Calculated properties

Formula; Symmetry; System; Method; Remark; Result
triclinic Hg2MgPbS3Te; P1; -; PBEsol; -; ε_s 16.7
orthorhombic Ti4PdAg intermetallic; Cmmm; -; EAM (force field); doubtful: it relaxed to a cell whose proportions differ from the given one's by over 8%; frequency of the lowest Γ-point optical mode (negative values denote imaginary frequencies) 119.9 cm-1
beta-Mo2O8Zr; -; uniaxial strain ∥ [010]: -1.6%; HSE06; -; theoretical bandgap 4.37 eV
Sr2GeN2F2; P-3m1; -; r2SCAN; doubtful; hole effective mass (harmonic mean over directions) 3.930 m₀
tetragonal ordered MgS0.5Se0.25Te0.25; P4mm; -; PET-MAD-S 1.6 (machine-learned potential); -; "C44 38.07 GPa; VRH Poisson's ratio 0.232; longitudinal sound velocity v_l (polycrystalline) 5.281 km/s; v_t (polycrystal) 3.120 km/s; elastic-constant Debye temperature T_D 373.5 K"
orthorhombic indium gallium aluminum arsenide (InGaAlAs3); Pmm2; -; PBEsol; -; formation enthalpy -0.30 eV per atom
trigonal ordered Hg0.25Zn0.75S0.25Te0.75; P3m1; (10-10) biaxial strain, ε = +2.4%; r2SCAN; -; frequency of the lowest Γ-point optical mode (negative values denote imaginary frequencies) 23.82 cm-1
rhombohedral mercury lead fluoride (HgPbF6); R-3; -; PBEsol; -; "avg. NN distance r_NN 2.115 Å; mean bond length between the Pb site and its 6 nearest neighbours 2.091 Å"